Simulation summary

protolytic elimination of CH<sub>3</sub>CHCH<sub>2</sub> from Rh(CH<sub>2</sub>CHCH<sub>2</sub>)(CO)<sub>2</sub> + PH<sub>3</sub> to form Rh(PH<sub>2</sub>)(CO)<sub>2</sub> in the gas phase by CCSD(T)//ωB97X-D3(BJ) (remark: the same calculation in ωB97M-V missed its lab check on activation energies; its basis overbinds saddles with such heavy atoms, so the barrier is probably too low) => ΔH<sub>TS</sub> (298 K, singlet, step 1 of 2, vs. separated reactants) 37.9 kJ/mol
the gas-phase ligand exchange Ni(CH2CHCH2)2 + SiH3N(CH3)2 → Ni(CH2CHCH2)(N(CH3)2) + SiH3CH2CHCH2 by ωB97M-V//ωB97X-D3(BJ) (ωB97X-V for some structures) (remark: not checked against measurements) => ΔH<sub>TS</sub> (298 K, singlet, step 2 of 2, vs. separated reactants) 101.4 kJ/mol
the gas-phase protolysis ScCp3 + N2H4 → Sc(NH2NH)Cp2 + CpH by r²SCAN-D4//ωB97X-D3(BJ) (remark: the same calculation in ωB97M-V missed its lab check on activation energies) => ΔH<sub>TS</sub> (298 K, singlet, step 2 of 2, vs. separated reactants) -28.5 kJ/mol
gas-phase ligand exchange Mo((CH3)3CN)2Cl2 + AlH3 → MoH((CH3)3CN)2Cl + AlH2Cl by PW6B95-D3(BJ)//ωB97X-D3(BJ) (remark: not checked against measurements) => ΔH<sub>TS</sub> (298 K, singlet, step 2 of 2, vs. separated reactants) -111.3 kJ/mol
gas-phase conversion of RhCl(PF3)2 to Rh(SiCl3)(PF3)2 via silylation by SiHCl3 with release of HCl by PBE0-D3(BJ)//ωB97X-D3(BJ) (remark: not checked against measurements) => ΔH<sub>TS</sub> (298 K, singlet, step 1 of 2, vs. separated reactants) -61.4 kJ/mol
exchange reaction RhF<sub>6</sub>(g) + SiCl<sub>4</sub>(g) → RhClF<sub>5</sub>(g) + SiCl<sub>3</sub>F(g) by PW6B95-D3(BJ)//ωB97X-D3(BJ) (remark: not checked against measurements) => ΔH≠ at T = 298 K, quartet spin surface, step 1 of 2, relative to separated reactants -52.6 kJ/mol
bimolecular gas-phase exchange Ta(CH3O)5 + AlCl3 → Ta(CH3O)4Cl + Al(CH3O)Cl2 by PW6B95-D3(BJ)//ωB97X-D3(BJ) (remark: not checked against measurements) => ΔH<sub>TS</sub> (298 K, singlet, step 1 of 2, vs. separated reactants) -167.9 kJ/mol
the gas-phase silylation IrCl(CO)3 + SiHCl3 → Ir(SiCl3)(CO)3 + HCl by PBE0-D3(BJ)//ωB97X-D3(BJ) (remark: not checked against measurements) => ΔH<sub>TS</sub> (298 K, singlet, step 1 of 2, vs. separated reactants) 33.6 kJ/mol